crystal  space group  system  method  remark  result
anti-ThCr2Si2-type La2BiO2  -  Se replacing O (SeO), 1 out of 10  r²SCAN  -  average DOS within approximately ±0.4 eV of the Fermi level 0.184 states/eV per atom
ScCoCuSn  F-43m  neutral Cu vacancy, 32-atom cell  r²SCAN  doubtful: the cells may differ in a second way, such as a distortion that only some of them made, so their differences needn't come from the stated change  average DOS within approximately ±0.4 eV of the Fermi level 0.498 states/eV per atom
Al5 Ba4 Ga1 Sr1  No. 187  neutral Al-site vacancy (VAl) (6-fold site), supercell of 33 atoms  HSE06  -  average DOS within approximately ±0.4 eV of the Fermi level 0.564 states/eV per atom
MoPt4  I4/mmm  Ag substituting for Pt (next to 12 Pt), 12.5% Ag  WC  -  average DOS within approximately ±0.4 eV of the Fermi level 0.856 states/eV per atom
L12 TaRh3  Pm-3m  Pd substituting for Ta, 1 in 8  r2SCAN+SOC  -  average DOS within approximately ±0.4 eV of the Fermi level 0.762 states/eV per atom
Pt2 S1 Se3  No. 156  Br replacing Se (BrSe) (site 1 of 3), doped with 3.7% bromine  rev-vdW-DF2  -  average DOS within approximately ±0.4 eV of the Fermi level 0.312 states/eV per atom
La2 Mg1 Y1  No. 12  -  HSE06  -  average DOS within approximately ±0.4 eV of the Fermi level 0.994 states/eV per atom
Pd13Te3  Fd-3m  Br substituting for Te (site 2 of 2), 1 in 6  r2SCAN+SOC  -  average DOS within approximately ±0.4 eV of the Fermi level 0.600 states/eV per atom
Li2 O3 Re1  No. 167  -  r2SCAN+rVV10  -  average DOS within approximately ±0.4 eV of the Fermi level 0.121 states/eV per atom; spin polarisation in the vicinity of the Fermi level 14.92 %; maximum local spin moment 1.780 μ_B
Al2 Cu1 La1 Pt4  No. 12  -  OFR2  -  average DOS within approximately ±0.4 eV of the Fermi level 0.413 states/eV per atom
Nb2Rh9Zn  P4/mmm  -  HSE06  -  average DOS within approximately ±0.4 eV of the Fermi level 0.517 states/eV per atom; G_VRH 138.9 GPa; modulus of elasticity (Hill average) 353.8 GPa; elastic tensor component C11 403.4 GPa; elastic tensor component C12 186.1 GPa; elastic tensor component C13 195.9 GPa
CaYRh2  P4/mmm  -  r2SCAN+rVV10  -  average DOS within approximately ±0.4 eV of the Fermi level 0.407 states/eV per atom
Ca3Tl4Al2  C2/m  -  WC  -  average DOS within approximately ±0.4 eV of the Fermi level 0.414 states/eV per atom
Si1 Zr2  No. 140  Pb replacing Si (PbSi), 1 out of 8  HSEsol  -  average DOS within approximately ±0.4 eV of the Fermi level 0.391 states/eV per atom
Cd2SnGeAs4  I-42m  neutral Cu interstitial, 32-atom cell  HISS  -  average DOS within approximately ±0.4 eV of the Fermi level 0.109 states/eV per atom
N2 Ta1 W1  No. 36  -  HSE12s  -  average DOS within approximately ±0.4 eV of the Fermi level 0.352 states/eV per atom